According to LAK on r²SCAN geometries, an O atom (of a hydroxyl; neighbours In at 2.17 Å (which has 6 O), In at 2.21 Å (6 O), In at 2.63 Å (5 O); H at 0.972 Å; 0.97 Å from the defect) at an O vacancy with two H 2.2 and 4.7 Å away (charge +2; as one H on metal and a hydroxyl; the missing O was bonded to 2 In, 1 Ga and 1 Zn; the metals nearest to the vacant site are Zn at 2.0 Å, Ga at 2.1 Å, In at 2.5 Å, In at 2.9 Å and Ga at 3.2 Å) in amorphous In-Ga-Zn-O (In:Ga:Zn = 1:2:1) (remark: such values missed their lab check; a learned potential made the glass) has a quadrupole coupling C_Q of ¹⁷O of -6.36 MHz and a field-gradient asymmetry η of 0.21.
At the LAK on r²SCAN geometries level, an O atom (bonded to 3 Ga; 3.34 Å from the defect) at interstitial H (charge -1; as a hydroxyl; nearest metals Ga at 2.4 Å, Ga at 2.6 Å, Ga at 2.6 Å, Ga at 2.7 Å and Ga at 2.8 Å) in glassy Ga2O3 (remark: such values missed their lab check; a learned potential made the glass; metals trap two of the electrons; includes a lasting rearrangement of the glass) shows a quadrupole coupling C_Q of ¹⁷O of 4.61 MHz.
At the LAK on r²SCAN geometries level, an O atom (bonded to 4 In at 2.14 to 2.28 Å) in amorphous In-Ga-Zn oxide (In:Ga:Zn = 4:1:1) (defect-free, quenched sample 7) (remark: such values missed their lab check; a learned potential made the glass) shows a quadrupole coupling C_Q of ¹⁷O of -2.15 MHz.
At the LAK on r²SCAN geometries level, an O atom (bonded to 3 In at 2.07 to 2.22 Å) in glassy In2O3 (quenched sample no. 7, free of defects) (remark: such values missed their lab check; a learned potential made the glass) shows a quadrupole coupling C_Q of ¹⁷O of 4.97 MHz.
According to HSE06 on r²SCAN geometries, an O atom (of a hydroxyl; neighbours Ga at 1.92 Å (which has 4 O), Ga at 1.98 Å (4 O); H at 0.977 Å; 0.98 Å from the defect) at interstitial H (charge +1; as a hydroxyl; nearest metals Ga at 2.4 Å, Ga at 2.5 Å, Ga at 2.5 Å, Ga at 2.6 Å and In at 3.2 Å) in amorphous InGaO_x (In/Ga = 1/1) (remark: such values missed their lab check; a learned potential made the glass) has a quadrupole coupling C_Q of ¹⁷O of 6.29 MHz and a field-gradient asymmetry η of 0.71.
At the r²SCAN with semicore states level, an O atom (bonded to 1 Ga and 3 Zn at 1.85 to 2.10 Å) (the 3rd highest in coupling of 3 such) in amorphous Ga-Zn oxide (Ga:Zn = 1:2) (defect-free, quenched sample 7) (remark: such values missed their lab check; a learned potential made the glass) shows a quadrupole coupling C_Q of ¹⁷O of -3.52 MHz.
According to LAK on r²SCAN geometries, an O atom (bonded to 4 In at 2.11 to 2.47 Å) in amorphous In-Ga-Zn oxide (In:Ga:Zn = 2:1:3) (defect-free, quenched sample 6) (remark: such values missed their lab check; a learned potential made the glass; the sign means little, as η is near 1) has a quadrupole coupling C_Q of ¹⁷O of -1.44 MHz.
According to HSE06 on r²SCAN geometries, an O atom (bonded to 2 Ga and 1 Zn; 3.57 Å from the defect) at an O vacancy (charge +2; the missing O was bonded to 3 Ga; nearest metals Ga at 1.9 Å, Ga at 1.9 Å, Ga at 2.1 Å, Ga at 3.2 Å and Zn at 3.5 Å) in amorphous Ga-Zn oxide (Ga:Zn = 2:1) (remark: such values missed their lab check; a learned potential made the glass; includes a lasting rearrangement of the glass) has a quadrupole coupling C_Q of ¹⁷O of 5.26 MHz.
According to r²SCAN, an O atom (bonded to 3 Ga; 2.26 Å from the defect) at interstitial H (charge -1; as a hydroxyl; nearest metals Ga at 2.2 Å, Ga at 2.3 Å, Ga at 2.3 Å, Ga at 2.6 Å and Ga at 2.7 Å) in amorphous InGaO_x (In/Ga = 1/5) (remark: such values missed their lab check; a learned potential made the glass; metals trap two of the electrons, and in HSE06 such forms are almost never as stable as charge +1; includes a lasting rearrangement of the glass) has a quadrupole coupling C_Q of ¹⁷O of 5.06 MHz and a field-gradient asymmetry η of 0.50.
At the r²SCAN level, an O atom (bonded to 3 In and 1 Zn; 3.70 Å from the defect) at an O vacancy (charge +2; the missing O was bonded to 2 In and 1 Zn; nearest metals Zn at 2.1 Å, In at 2.5 Å, In at 2.5 Å, Zn at 2.6 Å and In at 3.4 Å) in amorphous InZnO_x (In/Zn = 5/1) (remark: such values missed their lab check; a learned potential made the glass) shows a quadrupole coupling C_Q of ¹⁷O of 2.78 MHz and a field-gradient asymmetry η of 0.27.
According to r²SCAN, an O atom (bonded to 2 Ga and 1 Zn; 3.00 Å from the defect) at an O vacancy (charge 0; the missing O was bonded to 2 Ga and 1 Zn; nearest metals Ga at 1.6 Å, Zn at 1.7 Å, Ga at 2.8 Å, Zn at 3.0 Å and Ga at 3.2 Å) in amorphous GaZnO_x (Ga/Zn = 1/1) (remark: such values missed their lab check; a learned potential made the glass) has a quadrupole coupling C_Q of ¹⁷O of 5.09 MHz and a field-gradient asymmetry η of 0.21.
At the r²SCAN level, an O atom (bonded to 3 Ga; 3.51 Å from the defect) at an O vacancy holding one H (charge +1; as H on metal; the missing O was bonded to 1 In and 2 Ga; nearest metals Ga at 1.7 Å, In at 2.2 Å, Ga at 2.4 Å, In at 3.2 Å and Ga at 3.6 Å) in amorphous InGaO_x (In/Ga = 1/2) (remark: such values missed their lab check; a learned potential made the glass) shows a quadrupole coupling C_Q of ¹⁷O of 5.70 MHz and a field-gradient asymmetry η of 0.20.
At the r²SCAN level, an O atom (bonded to 2 Ga and 1 Zn; 3.39 Å from the defect) at interstitial H (charge -1; as H on metal; nearest metals Ga at 1.6 Å, Zn at 1.9 Å, Ga at 3.0 Å, Ga at 3.2 Å and Ga at 3.2 Å) in amorphous Ga-Zn oxide (Ga:Zn = 5:1) (remark: such values missed their lab check; a learned potential made the glass; usually not the lowest form at this charge) shows a quadrupole coupling C_Q of ¹⁷O of 5.88 MHz and a field-gradient asymmetry η of 0.56.
According to r²SCAN, an O atom (bonded to 2 In and 1 Ga; 3.61 Å from the defect) at an O vacancy (charge +2; the missing O was bonded to 3 In; nearest metals In at 2.0 Å, In at 2.3 Å, In at 2.4 Å, Ga at 3.1 Å and Ga at 3.4 Å) in amorphous In-Ga-Zn-O (In:Ga:Zn = 3:2:1) (remark: such values missed their lab check; a learned potential made the glass) has a quadrupole coupling C_Q of ¹⁷O of 5.48 MHz and a field-gradient asymmetry η of 0.35.
At the r²SCAN level, an O atom (bonded to 3 Ga; 2.83 Å from the defect) at an O vacancy holding one H (charge +1; as H on metal; the missing O was bonded to 2 Ga and 1 Zn; nearest metals Zn at 1.6 Å, Ga at 1.7 Å, Ga at 3.1 Å, Ga at 3.1 Å and Ga at 3.3 Å) in amorphous In-Ga-Zn-O (In:Ga:Zn = 1:4:1) (remark: such values missed their lab check; a learned potential made the glass) shows a quadrupole coupling C_Q of ¹⁷O of 6.55 MHz and a field-gradient asymmetry η of 0.28.
According to r²SCAN, an O atom (bonded to 1 Ga and 2 Zn; 2.96 Å from the defect) at an O vacancy (charge 0; the missing O was bonded to 2 In and 1 Ga; nearest metals Ga at 1.5 Å, In at 1.7 Å, In at 2.5 Å, Ga at 2.8 Å and Zn at 3.1 Å) in amorphous In-Ga-Zn oxide (In:Ga:Zn = 2:3:1) (remark: such values missed their lab check; a learned potential made the glass) has a quadrupole coupling C_Q of ¹⁷O of 5.67 MHz and a field-gradient asymmetry η of 0.51.